Simulation summary

thermal ALD of Cu on Cu(111) from [Cu(Me-amd)]2, then H2O, doses: 10 Pa for 2 s then 100 Pa for 10 s, with 5 s purges, Me-amd: N,N'-dimethylacetamidinate; a mean-field microkinetic model on rev-vdW-DF2 (worse than guessing on published processes) (remark: this model missed its lab check; the precursor already loosens a ligand as it lands; the model has no sink for the precursor's carbon, so any that stays limits growth; unlimited, CVD-like growth from an endless supply of gas); net per-cycle Cu growth at 200 °C 160 atoms/nm²; net per-cycle Cu growth at 300 °C 24000 atoms/nm²
H_i defect in amorphous In-W oxide, cation ratio In:W = 5:1; HSE06 (relaxed in HSE06) (remark: a learned potential made the glass; not checked against measurements; leaves out levels buried in the valence band); site-to-site standard deviation of the filled KS defect state, q = -1, hydroxyl plus two trapped electrons 0.22 eV